orthorhombic FrNa2P (Pmmn), (100) surface, 9.9-Å-thick slab / r²SCAN+D4 / surface energy per unit area 0.4 J m-2